{"formula": "WMoB2", "sg": "I-4m2", "case": "(100) surface, 4.7 Å film", "xc": "DFT (PBEsol)", "average nearest-neighbor distance [angstrom]": 2.027, "vertical distance between the film's topmost and bottommost nuclei [angstrom]": 3.074, "shortest interatomic distance [angstrom]": 1.782}
{"formula": "cubic Mn3Ge", "sg": "Pm-3m", "case": "(111) face, slab thickness = 4.1 Å", "xc": "DFT (PBEsol)", "average nearest-neighbor distance [angstrom]": 2.353, "vertical distance between the film's topmost and bottommost nuclei [angstrom]": 2.548, "shortest interatomic distance [angstrom]": 2.281}
{"formula": "rhombohedral Cs4PBr", "sg": "R-3m", "case": "(11-20) face, slab thickness = 9.4 Å", "xc": "DFT (PBE)", "average nearest-neighbor distance [angstrom]": 3.466, "vertical distance between the film's topmost and bottommost nuclei [angstrom]": 7.566, "shortest interatomic distance [angstrom]": 3.231}
{"formula": "monoclinic ordered Hf0.8Zr0.2Se2", "sg": "C2/m", "case": "2D slab, thickness of 2 layers", "xc": "r²SCAN+D3(BJ)", "average nearest-neighbor distance [angstrom]": 2.664, "z_max − z_min of the atomic positions [angstrom]": 9.349, "average layer spacing d_avg [angstrom]": 6.217}